DFT results

With hybrid DFT (HSE06), we obtain for tetragonal HfZrGe₂Sb₂ [P4mm] a mean density of states in a window of roughly ±0.2 eV centred on EF of 0.283 states/eV per atom.

With DFT-PBEsol, we obtain for hexagonal Zn₃Ag₂Sc [P6/mmm] a mean density of states in a window of roughly ±0.2 eV centred on EF of 0.464 states/eV per atom, a G_VRH of 47.73 GPa, a Young's modulus E in the Hill approximation of 124.2 GPa, an elastic modulus C11 of 166.4 GPa, an elastic modulus C12 of 73.48 GPa and an elastic modulus C13 of 62.03 GPa.